Calculated properties

- adsorbate-free Cu(111), surface Cu atom (bonded to 9 Cu, and to F of the adsorbate; level with the adsorbate-free surface's top heavy atom; one of 5 alike) beside intact adsorbed SnF4, 1.14 nm⁻² coverage: PBEsol ΔSCF on r2SCAN+rVV10 geometries (remark: its lab check passed, but had no case like this; partly dissociated, with a bond stretched by over 18%) BE(Cu 2p3/2) relative to the Fermi edge with single-line experimental calibration 932.39 eV, ΔBE(Cu 2p3/2) vs. the substrate peak -0.42 eV